When Va_{Mo}^{0} in MoAlB MAB phase (30-atom host supercell, chemical potentials taken from the elemental phases) is calculated with r2SCAN+rVV10 (remark: doubtful: it includes the strain energy of another functional's geometry), the E_f is 2.95 eV.